Calculated properties

gaseous ScCl2(SMe), name: dichloro(methanethiolato)scandium; ωB97X-D3(BJ); shortest Sc-Cl distance (center to ligand) 2.278 Å; longest Sc-Cl distance (center to ligand) 2.291 Å; Sc-S distance 2.335 Å; Cl-Sc-Cl angle 124 degrees; smallest Cl-Sc-S angle 116 degrees; largest Cl-Sc-S angle 120 degrees
gaseous ScCl3(OMe2)⁻, doublet, anion of: trichloro(dimethyl ether)scandium; ωB97X-D3(BJ); shortest Sc-Cl distance (center to ligand) 2.421 Å; longest Sc-Cl distance (center to ligand) 2.467 Å; Sc-O distance 2.343 Å; smallest Cl-Sc-Cl angle 112 degrees; largest Cl-Sc-Cl angle 129 degrees; smallest Cl-Sc-O angle 83 degrees